Computed values

Hf3N [P6322]
functional: r2SCAN meta-GGA
average imaginary part of the interband relative permittivity (800–2500 nm): 37

ScZr3P4 [P2/c, No. 13]
functional: r2SCAN meta-GGA
ε″ (interband, 0.5 eV): 55
ε″ (interband, 0.75 eV): 17
ε″ (interband, 1 eV): 11
ε″ (interband, 1.25 eV): 8.1
ε″ (interband, 1.5 eV): 7.0
ε″ (interband, 2 eV): 7.8